Simulation summary

Compound & Symmetry & Case & Method & Remark & Result \\
\hline
Pt2GeSi & - & (100) film, about 8 Å thick ({110} on the underlying tetragonal axes), with Sn for the outermost Ge & DFT (r2SCAN) & - & density of states N(E) averaged over approximately E_F ± 0.2 eV 0.323 states/eV per atom \\
HfTiSi4 & C2/m & (001) surface, 12.8 Å film & DFT (PBEsol) & - & density of states N(E) averaged over approximately E_F ± 0.2 eV 0.329 states/eV per atom \\
orthorhombic PbMg(100) & Pmma & 13.3-Å-thick slab & DFT (LDA) & doubtful: the k-mesh, or the interpolation on it, may be too coarse & density of states N(E) averaged over approximately E_F ± 0.2 eV 0.401 states/eV per atom \\
tetragonal CsO2(001) & - & 14.3-Å-thick slab & DFT (PBEsol) & - & density of states N(E) averaged over approximately E_F ± 0.2 eV 2.172 states/eV per atom \\
rhombohedral SnGe(0001) & R-3m & H-passivated thin film, t = 21.2 Å & PW91 & doubtful & density of states N(E) averaged over approximately E_F ± 0.2 eV 0.026 states/eV per atom \\
CdI2-type FeBr2 & P-3m1 & sheet, 4 layers & DFT (PBE) & - & density of states N(E) averaged over approximately E_F ± 0.2 eV 1.056 states/eV per atom; DOS spin polarization near E_F -100 %; maximum local spin moment 3.363 μB \\
white tin (Sn) & - & - & DFT (PBEsol) & - & density of states N(E) averaged over approximately E_F ± 0.2 eV 0.503 states/eV per atom; average electron speed at the Fermi level 12.39 10⁵ m/s \\
NiSi & - & (001) film, about 8 Å thick, with Ge for the outermost Si & rev-vdW-DF2 & - & density of states N(E) averaged over approximately E_F ± 0.2 eV 0.386 states/eV per atom \\
trigonal Nb2CN(11-20) & P3m1 & 6.5-Å-thick slab & DFT (PBE) & - & density of states N(E) averaged over approximately E_F ± 0.2 eV 0.527 states/eV per atom \\
AuGa & - & (001) film, about 9 Å thick, with In for the outermost Ga & DFT (PBEsol) & doubtful & density of states N(E) averaged over approximately E_F ± 0.2 eV 0.383 states/eV per atom \\
AlTi2C MAX phase(11-20) & - & 7.7-Å-thick slab & DFT (PBE) & - & density of states N(E) averaged over approximately E_F ± 0.2 eV 0.836 states/eV per atom \\
hexagonal TiZrN2(11-20) & P-6m2 & 4.6-Å-thick slab & DFT (PBEsol) & - & density of states N(E) averaged over approximately E_F ± 0.2 eV 0.646 states/eV per atom \\